DFT results

r2SCAN+rVV10 run on organosilicate glass (SiCOH) with CH3/Si = 1/3 (Si30C10O55H30 model), one CH4 molecule, static structure, most stable location in one simulation box, center-to-nearest-atom distance in undisturbed glass: 2.38 Å, shortest H···H contact: 2.27 Å (remark: the glass is a bond-switching model) finished: harmonic wavenumber of the guest with the glass held still (7th highest mode) = 1320 cm-1, harmonic wavenumber of the guest with the glass held still (8th highest mode) = 1310 cm-1, harmonic wavenumber of the guest with the glass held still (9th highest mode) = 1300 cm-1, harmonic wavenumber of the guest with the glass held still (10th highest mode) = 220 cm-1, harmonic wavenumber of the guest with the glass held still (11th highest mode) = 150 cm-1, harmonic wavenumber of the guest with the glass held still (12th highest mode) = 130 cm-1
r2SCAN+rVV10 run on Si40C44H60 model of a-SiC:H at 42 at% H, one H2 molecule, static structure, most stable location in one simulation box, center-to-nearest-atom distance in undisturbed glass: 2.15 Å, shortest H···H contact: 2.08 Å (remark: the glass is a bond-switching model) finished: harmonic wavenumber of the guest with the glass held still (highest mode) = 4340 cm-1, harmonic wavenumber of the guest with the glass held still (2nd highest mode) = 420 cm-1, harmonic wavenumber of the guest with the glass held still (3rd highest mode) = 370 cm-1, harmonic wavenumber of the guest with the glass held still (4th highest mode) = 320 cm-1, harmonic wavenumber of the guest with the glass held still (5th highest mode) = 210 cm-1, harmonic wavenumber of the guest with the glass held still (6th highest mode) = 190 cm-1
r2SCAN+rVV10 run on a-SiBCN (8 at.% H, Si28B24N54C8H10 supercell), one HF molecule, energetically preferred site in one glass model, centered 2.08 Å from the nearest atom of the unperturbed network, closest approach H–N at 1.63 Å, guest at rest (remark: the glass is a bond-switching model; for the intact gas, which may also react with the glass) finished: harmonic wavenumber of the guest with the glass held still (highest mode) = 2850 cm-1, harmonic wavenumber of the guest with the glass held still (2nd highest mode) = 980 cm-1, harmonic wavenumber of the guest with the glass held still (3rd highest mode) = 910 cm-1, harmonic wavenumber of the guest with the glass held still (4th highest mode) = 220 cm-1, harmonic wavenumber of the guest with the glass held still (5th highest mode) = 120 cm-1, harmonic wavenumber of the guest with the glass held still (6th highest mode) = 70 cm-1
r2SCAN+rVV10 run on Si4O5N2 (amorphous), one CH4 molecule, energetically preferred site in one glass model, centered 2.63 Å from the nearest atom of the unperturbed network, closest approach H–O at 2.17 Å, guest at rest (remark: a learned potential made the glass) finished: harmonic wavenumber of the guest with the glass held still (7th highest mode) = 1330 cm-1, harmonic wavenumber of the guest with the glass held still (8th highest mode) = 1320 cm-1, harmonic wavenumber of the guest with the glass held still (9th highest mode) = 1320 cm-1, harmonic wavenumber of the guest with the glass held still (10th highest mode) = 350 cm-1, harmonic wavenumber of the guest with the glass held still (11th highest mode) = 330 cm-1, harmonic wavenumber of the guest with the glass held still (12th highest mode) = 250 cm-1
r2SCAN+rVV10 run on densified non-crystalline SiO2, one CH4 molecule, energetically preferred site in one glass model, centered 2.45 Å from the nearest atom of the unperturbed network, closest approach H–O at 2.18 Å, guest at rest (remark: the glass is a bond-switching model) finished: harmonic wavenumber of the guest with the glass held still (7th highest mode) = 1350 cm-1, harmonic wavenumber of the guest with the glass held still (8th highest mode) = 1330 cm-1, harmonic wavenumber of the guest with the glass held still (9th highest mode) = 1320 cm-1, harmonic wavenumber of the guest with the glass held still (10th highest mode) = 480 cm-1, harmonic wavenumber of the guest with the glass held still (11th highest mode) = 320 cm-1, harmonic wavenumber of the guest with the glass held still (12th highest mode) = 310 cm-1
r2SCAN+rVV10 run on OSG (SiCOH) with a Si-CH2-Si to Si-O-Si ratio of 1:3 (Si32C16O48H32 cell), one H2O molecule, at the transition state in one cell's bottleneck window, ringed by 9 silicon, 1 carbon and 8 oxygen atoms, centered 2.16 Å from the nearest atom of the unperturbed matrix, closest approach 1.68 Å between hydrogen and oxygen (remark: the glass is a bond-switching model) finished: harmonic wavenumber of the guest with the glass held still (7th highest mode) = 340 cm-1, harmonic wavenumber of the guest with the glass held still (8th highest mode) = 260 cm-1
r2SCAN+rVV10 run on porous methylated silica glass (SiCOH) containing two CH3 groups per three Si (modeled by Si27C18O45H54), one CO molecule, transition state with closest guest–host pair O···H at 2.97 Å, in one cell's bottleneck centred 3.03 Å from the nearest atom of the glass without the guest (remark: the glass is a bond-switching model; the gas only turns or shifts at the saddle; the top is approximate, as no saddle converged) finished: harmonic wavenumber of the guest with the glass held still (highest mode) = 2180 cm-1, harmonic wavenumber of the guest with the glass held still (2nd highest mode) = 100 cm-1, harmonic wavenumber of the guest with the glass held still (3rd highest mode) = 60 cm-1, harmonic wavenumber of the guest with the glass held still (4th highest mode) = 40 cm-1
r2SCAN+rVV10 run on P-doped silica glass (PSG, atomic P/Si = 1/8, Si32P4O74 supercell), one H2O molecule, energetically preferred site in one glass model, centered 2.53 Å from the nearest atom of the unperturbed network, closest approach H–O at 1.72 Å, guest at rest (remark: the glass is a bond-switching model) finished: harmonic wavenumber of the guest with the glass held still (7th highest mode) = 260 cm-1, harmonic wavenumber of the guest with the glass held still (8th highest mode) = 150 cm-1, harmonic wavenumber of the guest with the glass held still (9th highest mode) = 80 cm-1
r2SCAN+rVV10 run on amorphous Si3N4, one Ne atom, at one cell's lowest site, centred 2.43 Å from the nearest atom of the undisturbed glass, closest contact Ne to N 2.50 Å, at rest (remark: a learned potential made the glass) finished: harmonic wavenumber of the guest with the glass held still (highest mode) = 240 cm-1, harmonic wavenumber of the guest with the glass held still (2nd highest mode) = 180 cm-1, harmonic wavenumber of the guest with the glass held still (3rd highest mode) = 90 cm-1
r2SCAN+rVV10 run on SiCO glass without hydrogen (carbon content 9 at.%, represented by Si42C10O64), one H2 molecule, energetically preferred site in one glass model, centered 2.92 Å from the nearest atom of the unperturbed network, closest approach H–O at 2.63 Å, guest at rest (remark: the glass is a bond-switching model) finished: harmonic wavenumber of the guest with the glass held still (highest mode) = 4350 cm-1, harmonic wavenumber of the guest with the glass held still (2nd highest mode) = 330 cm-1, harmonic wavenumber of the guest with the glass held still (3rd highest mode) = 260 cm-1, harmonic wavenumber of the guest with the glass held still (4th highest mode) = 210 cm-1, harmonic wavenumber of the guest with the glass held still (5th highest mode) = 190 cm-1
r2SCAN+rVV10 run on amorphous SiO2 with one OH group per six Si atoms (Si36O75H6 model), one CO molecule, transition state with closest guest–host pair C···O at 2.55 Å, in one cell's bottleneck centred 2.35 Å from the nearest atom of the glass without the guest (remark: the glass is a bond-switching model; one of the path's saddles is unconfirmed, so the barrier may be too low) finished: harmonic wavenumber of the guest with the glass held still (highest mode) = 2170 cm-1, harmonic wavenumber of the guest with the glass held still (2nd highest mode) = 290 cm-1, harmonic wavenumber of the guest with the glass held still (3rd highest mode) = 210 cm-1, harmonic wavenumber of the guest with the glass held still (4th highest mode) = 140 cm-1, harmonic wavenumber of the guest with the glass held still (5th highest mode) = 120 cm-1
r2SCAN+rVV10 run on amorphous Al2O3, one Ar atom, at one cell's lowest site, centred 2.31 Å from the nearest atom of the undisturbed glass, closest contact Ar to O 2.54 Å, at rest (remark: a learned potential made the glass) finished: harmonic wavenumber of the guest with the glass held still (highest mode) = 250 cm-1, harmonic wavenumber of the guest with the glass held still (2nd highest mode) = 170 cm-1, harmonic wavenumber of the guest with the glass held still (3rd highest mode) = 90 cm-1
r2SCAN+rVV10 run on Al2SiO5 (amorphous), one Ar atom, at the transition state in the bottleneck of one simulation cell, within a ring of 5 Al and 5 O, centered 1.04 Å from the nearest atom of the unperturbed glass, shortest contact Ar···O 2.46 Å (remark: a learned potential made the glass; bonds of the glass change) finished: harmonic wavenumber of the guest with the glass held still (highest mode) = 320 cm-1, harmonic wavenumber of the guest with the glass held still (2nd highest mode) = 230 cm-1
r2SCAN+rVV10 run on amorphous Si2N2O, one H2 molecule, at one cell's lowest site, centred 2.7 Å from the nearest atom of the undisturbed glass, closest contact H to N 2.36 Å, at rest (remark: a learned potential made the glass) finished: harmonic wavenumber of the guest with the glass held still (highest mode) = 4330 cm-1, harmonic wavenumber of the guest with the glass held still (2nd highest mode) = 460 cm-1, harmonic wavenumber of the guest with the glass held still (3rd highest mode) = 380 cm-1, harmonic wavenumber of the guest with the glass held still (4th highest mode) = 330 cm-1, harmonic wavenumber of the guest with the glass held still (5th highest mode) = 310 cm-1, harmonic wavenumber of the guest with the glass held still (6th highest mode) = 160 cm-1
r2SCAN+rVV10 run on a-Si:H with C_H = 10 at.% (simulation cell: H12Si108), one Ar atom, at one cell's bottleneck, in a ring of 12 Si atoms, centred 2.18 Å from the nearest atom of the undisturbed glass, closest contact Ar to Si 2.61 Å, at the transition state (remark: a learned potential made the glass) finished: harmonic wavenumber of the guest with the glass held still (highest mode) = 310 cm-1, harmonic wavenumber of the guest with the glass held still (2nd highest mode) = 260 cm-1
r2SCAN+rVV10 run on ZrO2 (amorphous), one Ne atom, at the transition state in the bottleneck of one simulation cell, within a ring of 4 Zr and 4 O, centered 0.75 Å from the nearest atom of the unperturbed glass, shortest contact Ne···O 2.28 Å (remark: a learned potential made the glass; bonds of the glass change) finished: harmonic wavenumber of the guest with the glass held still (highest mode) = 390 cm-1, harmonic wavenumber of the guest with the glass held still (2nd highest mode) = 310 cm-1
r2SCAN+rVV10 run on amorphous Si36F8O68 representing fluorosilicate glass (SiOF) with 7 at.% F, one H2O molecule, saddle point at one simulation cell's bottleneck, Si8O8 ring, centered 1.72 Å from the closest atom of the pristine glass, closest contact H···F = 1.91 Å (remark: the glass is a bond-switching model) finished: harmonic wavenumber of the guest with the glass held still (7th highest mode) = 270 cm-1, harmonic wavenumber of the guest with the glass held still (8th highest mode) = 220 cm-1
r2SCAN+rVV10 run on amorphous InGaZnO4, one He atom, at one cell's lowest site, centred 1.87 Å from the nearest atom of the undisturbed glass, closest contact He to O 2.38 Å, at rest (remark: a learned potential made the glass; bonds of the glass change) finished: harmonic wavenumber of the guest with the glass held still (highest mode) = 400 cm-1, harmonic wavenumber of the guest with the glass held still (2nd highest mode) = 280 cm-1, harmonic wavenumber of the guest with the glass held still (3rd highest mode) = 160 cm-1
r2SCAN+rVV10 run on amorphous Si28B6P4O75 (BPSG, 3 B : 2 P : 14 Si), one NO molecule, energetically preferred site in one glass model, centered 2.76 Å from the nearest atom of the unperturbed network, closest approach N–O at 2.68 Å, guest at rest (remark: the glass is a bond-switching model; the search can miss sites where the gas takes an electron or reacts) finished: harmonic wavenumber of the guest with the glass held still (highest mode) = 1960 cm-1, harmonic wavenumber of the guest with the glass held still (2nd highest mode) = 180 cm-1, harmonic wavenumber of the guest with the glass held still (3rd highest mode) = 130 cm-1, harmonic wavenumber of the guest with the glass held still (4th highest mode) = 100 cm-1, harmonic wavenumber of the guest with the glass held still (5th highest mode) = 70 cm-1, harmonic wavenumber of the guest with the glass held still (6th highest mode) = 70 cm-1
r2SCAN+rVV10 run on carbon-doped oxide (SiCOH) with one CH3 per Si (amorphous Si22C22O33H66 model), one H2 molecule, static structure, most stable location in one simulation box, center-to-nearest-atom distance in undisturbed glass: 2.7 Å, shortest H···H contact: 2.54 Å (remark: the glass is a bond-switching model) finished: harmonic wavenumber of the guest with the glass held still (highest mode) = 4360 cm-1, harmonic wavenumber of the guest with the glass held still (2nd highest mode) = 240 cm-1, harmonic wavenumber of the guest with the glass held still (3rd highest mode) = 200 cm-1, harmonic wavenumber of the guest with the glass held still (4th highest mode) = 200 cm-1, harmonic wavenumber of the guest with the glass held still (5th highest mode) = 120 cm-1
r2SCAN+rVV10 run on amorphous hydrogenated silicon carbonitride (a-SiCN:H) containing 39 at.% hydrogen (Si36N22C28H54 model), one Ar atom, geometry: transition state, site: bottleneck of one cell, ring atoms: 12 Si, 5 C, 7 N, center to nearest atom of undisturbed glass: 1.4 Å, closest contact: Ar–H 2.29 Å (remark: the glass is a bond-switching model) finished: harmonic wavenumber of the guest with the glass held still (highest mode) = 230 cm-1, harmonic wavenumber of the guest with the glass held still (2nd highest mode) = 190 cm-1
r2SCAN+rVV10 run on amorphous Nb2O5, one H2 molecule, at one cell's lowest site, centred 2.79 Å from the nearest atom of the undisturbed glass, closest contact H to O 2.54 Å, at rest (remark: a learned potential made the glass) finished: harmonic wavenumber of the guest with the glass held still (highest mode) = 4340 cm-1, harmonic wavenumber of the guest with the glass held still (2nd highest mode) = 410 cm-1, harmonic wavenumber of the guest with the glass held still (3rd highest mode) = 370 cm-1, harmonic wavenumber of the guest with the glass held still (4th highest mode) = 300 cm-1, harmonic wavenumber of the guest with the glass held still (5th highest mode) = 250 cm-1, harmonic wavenumber of the guest with the glass held still (6th highest mode) = 220 cm-1
r2SCAN+rVV10 run on amorphous hydrogenated carbon (a-C:H) containing 36 at.% hydrogen (C96H54 model), one triplet O2 molecule, transition state at the bottleneck of one cell, ring of 23 C atoms, centered 1.54 Å from the nearest atom of the unperturbed glass, shortest contact O–H 2.02 Å (remark: the glass is a bond-switching model; the search can miss sites where the gas takes an electron or reacts; the top is approximate, as no saddle converged) finished: harmonic wavenumber of the guest with the glass held still (highest mode) = 1410 cm-1, harmonic wavenumber of the guest with the glass held still (2nd highest mode) = 320 cm-1, harmonic wavenumber of the guest with the glass held still (3rd highest mode) = 260 cm-1, harmonic wavenumber of the guest with the glass held still (4th highest mode) = 200 cm-1, harmonic wavenumber of the guest with the glass held still (5th highest mode) = 160 cm-1
r2SCAN+rVV10 run on HfO2 (amorphous), one He atom, energetically preferred site in one glass model, centered 2.14 Å from the nearest atom of the unperturbed network, closest approach He–O at 2.25 Å, guest at rest (remark: a learned potential made the glass) finished: harmonic wavenumber of the guest with the glass held still (highest mode) = 480 cm-1, harmonic wavenumber of the guest with the glass held still (2nd highest mode) = 360 cm-1, harmonic wavenumber of the guest with the glass held still (3rd highest mode) = 140 cm-1